cadmium(II) sulfide (CdS) (R3m, no. 160), (11-20) surface, 4.1 Å slab by r²SCAN → IP 6.3 eV; vs expt.: CdS (phase not stated): ionisation energy = 7.26 eV (photothreshold)
InAl2P2Sb (P3m1), (11-20) surface, 6.1 Å film by r2SCAN+SOC → IP 5.2 eV
Al2 As3 In1 (Cmc21, no. 36), (110) surface, 12.3 Å slab by r²SCAN → IP 5.5 eV
Cu1 S1 Te1 Y1 (P21/c, no. 14), (100) surface, 12.4 Å slab by r²SCAN → IP 4.4 eV